YCuSe2 in #156; r²SCAN; electron eff. mass (ab plane) 0.57 m_e; electron effective mass along c 2.4 m_e
C6H11Cl13N2Zn6 in #5; r2SCAN+rVV10; conduction-band effective mass at 2° from [101] 0.89 m_e; electron mass transverse to that direction 0.60 m_e